With r2SCAN+rVV10, we obtain for C12H18NiO4 (P-1) a closest H–C contact distance of 1.09 Å, a closest C–O contact distance of 1.28 Å, a distance between nearest carbon atoms of 1.40 Å and a closest Ni–O contact distance of 1.82 Å.
Calculations on monoclinic MnFeGa₁₂ (Pm, No. 6) with r²SCAN yield a per-atom electron population of the occupied Mn(3d) states of 5.8, an occupied Mn 3d band centre relative to E_F of -2.46 eV, a per-atom electron population of the occupied Fe(3d) states of 6.9, an occupied Fe 3d band centre relative to E_F of -2.22 eV, a per-atom electron population of the occupied Ga(4s) states of 1.1 and an occupied Ga 4s band centre relative to E_F of -6.07 eV.
With r2SCAN shifted to the HSE06 gap, we obtain for triclinic PbCu(HF₂)F₄ (P1̄, No. 2) a n(0) of 1.84, an ion-clamped dielectric constant of 3.39, a RI at 589 nm of 2.05, a birefringence Δn at long wavelengths of 0.482, a birefringence (λ = 589 nm) of 0.854 and a direct absorption edge (α = 1 μm⁻¹) of 2.39 eV.
With r²SCAN, we obtain for tetragonal Mg₃Au₁₃ (P4mm, No. 99) a N(E_F) with SOC of 0.26 per eV per atom.